Computed values

Crystal & Symmetry & Case & Method & Remark & Result \\
\hline
Al substitutional at the Te site of freestanding single-layer 2H-MoTe₂ & - & - & HSE & - & stable charge state at midgap Fermi level -1 e; largest stable q (signed) 0.00 e; smallest stable q (signed) -1 e \\
α-cristobalite SiO2(101) with 4.9 single silanols per nm² & - & band of the O-H stretch of weakly hydrogen-bonded OH bonded to Si (2 modes per cell) at the reacting site after the step O-H* + SiPh(OMe)3 → O-SiPh(OMe)2* + MeOH, 1.6 nm² cell & GGA-PBEsol & not checked against measurements; the product may have lower forms & integrated IR absorption intensity per cell, polarised along the surface normal 6.6 km/mol \\
bare α-Al2O3(0001) & - & surface O atom (bonded to 3 Al, and to Ga of the adsorbate; 0.1 Å above the adsorbate-free surface's top heavy atom; one of 2 alike) beside reacted GaEt3 (split into C4H10Ga (on Al and O) and C2H5 (on Al)), coverage 0.73 per nm² & r²SCAN ΔSCF on r²SCAN+rVV10 geometries & its lab check passed, but had no case like this; other products may be lower & BE(O 1s) relative to E_vac of the surface prior to adsorption (single-line experimental calibration) 536.07 eV; O 1s binding energy shift relative to the substrate peak 0.73 eV; initial-state term of ΔE_B(O 1s) relative to the substrate line 0.93 eV; final-state contribution to the O 1s core-level shift relative to the substrate peak -0.20 eV \\
an NbOI2-type monolayer of NbOI2 & - & at +2% strain along the metal-oxygen chain axis with the other axis held, relaxed from a polar start & r²SCAN+rVV10 & not checked against measurements & lattice constant along the metal-oxygen chain axis 3.972 Å; lattice constant along the halogen-bridged axis 7.511 Å; distance between the top and bottom atomic planes 4.58 Å; metal dimerization (long minus short metal-metal distance across the halogen bridges) 1.267 Å; 2D polarisation P_∥ parallel to the layer 173 pC/m; metal-ion effective charge averaged over its polar off-centering 8.8 e \\
Cl substituting on the Cu site at the (211) twin interface in the θ phase CuAl₂ & - & replacing Cu at the most compressed boundary site, coverage of one solute atom per 0.74 nm² & r²SCAN & not checked against measurements & solute binding energy relative to a substitutional site in bulk CuAl₂, negative if bound 0.02 eV \\
an O vacancy near the interface of SiO2 on Si(001) (model 3) & - & 2.7 Å into the amorphous SiO2 from interface 1, at a site bonded to 2 Si, Fermi level at the VBM of Si, against O2 molecules & HSE & one site in one model; not checked against measurements & ΔH_f (q = +1) 8.67 eV; ΔH_f (q = 0) 5.46 eV \\
RuSi & Pm-3m & Ge on Ru's site & RPBE & not checked against measurements & relative formation energy of Ge (most stable site = 0) under extreme Ru-rich conditions, at which a native defect forms at no energy cost 3.49 eV; relative formation energy of Ge (most stable site = 0) under extreme Si-rich conditions, at which a native defect forms at no energy cost 1.01 eV; defect formation energy relative to the lowest-energy Ge site, with chemical potentials halfway between their extremes 2.25 eV \\
single Ru adatom on Mo(110) with 0.25 ML Mn substituted into the top layer & - & - & GGA-PBEsol & the added element's arrangement is assumed & d_min(adatom–Mn) at the lowest-energy adsorption site 2.20 Å; elevation above the unadsorbed surface's outermost atom at the energetically lowest site 1.50 Å; Bader partial charge at the energetically preferred site -0.55 e; magnitude of the adatom's Hirshfeld magnetic moment (spin only) at the lowest-energy site 0.07 μB \\
Si-H bond oxidation by H₂O₂ in aqueous solution (Si cluster model SiH(SiH₃)₂-H) & - & with 3 extra explicit solvent waters and 1 molar etchant, an alternative (concerted oxidation) to the lowest-lying pathway found & DLPNO-CCSD(T)/CBS//B3LYP-D4 plus ωB97M-V/SMD solvation & this method missed its lab check; a closed shell was kept, though an open one is lower & effective activation Gibbs energy at 25 °C (maximum rise above the lowest preceding minimum, reactants included) 151.5 kJ/mol \\
the reaction Si2H6* → SiH3SiH2* + H* on Si-terminated tetragonal MoSi2(112) precovered with 4.0 N(CH3)2 per nm² & - & 1.24 nm² cell & RPBE//rev-vdW-DF2 & the barrier may be too high, as the path starts above the reactants' lowest state; the saddle is mainly another motion than the bond's breaking; the reactant is unbound in this method, so this means little & forward barrier E_a,fwd, referenced to the adsorbed reactant 2.01 eV \\
HN(CH₃)₂_ads on rhodium (111) & - & - & rev-vdW-DF2 & this method missed its lab check & adsorption energy E_ads (negative = bound) -1.40 eV; ΔE_form with CH₄, NH₃ and H₂ gases as the energy reference 0.49 eV \\
added oxygen atom in amorphous TiSi & - & mean over cells, most stable site half filled in equilibrium with ideal triplet O2 gas & r²SCAN & not checked against measurements; a site's energy may be too low, if the glass itself settled; a most stable site has a host atom moved to another place, and a lower one may have been missed; a learned potential made the glass & log10 of the gas pressure in bar at 25 °C -126.9; log10 of the gas pressure in bar at 100 °C -99.4; log10 of the gas pressure in bar at 400 °C -51.0 \\
the gas-phase dissociative ionization e⁻ + SiHFI → SiFI⁺ + H + 2 e⁻ & - & - & PBE0-D3(BJ)//ωB97X-D3(BJ) & not checked against measurements & thermodynamic threshold energy at 0 K 11.33 eV \\
La7Ir3 & P63mc & r2SCAN structure & r²SCAN with spin–orbit coupling & - & ρ₀λ product along a (constant mean free path approximation) 45.0 ×10⁻¹⁶ Ω m²; (ρ₀λ)_c, constant mean free path 22.2 ×10⁻¹⁶ Ω m²; resistivity × mean free path (constant MFP, based on direction-averaged conductivity) 33.6 ×10⁻¹⁶ Ω m² \\
free-standing HfO₂ slab (parent phase: polar orthorhombic Pca21, orientation: (010), cation layers: 6) & - & bulk P along [001], 1 surface oxygen per face per 26 Å² cell replaced, each by 2 fluorine atoms & r²SCAN+rVV10 & not checked against measurements & effective CN in cation plane 1, numbered from the surface inward and averaged over both faces 5.8; effective CN in cation plane 2, numbered from the surface inward and averaged over both faces 6.8; effective CN in cation plane 3, numbered from the surface inward and averaged over both faces 6.85 \\
V- and N-doped o-HfO₂ (Pca2₁), V on 6.25% of cation sites and N on 3.12% of anion sites & - & zero stress, one Hf₃₀V₂O₆₂N₂ special quasirandom structure (SQS) & r²SCAN+rVV10 & - & Born effective charge Z* of V (average) 4.67 e; Born effective charge Z* of Hf (average) 5.24 e; Born effective charge Z* of O (average) -2.62 e; Born effective charge Z* of N (average) -2.26 e \\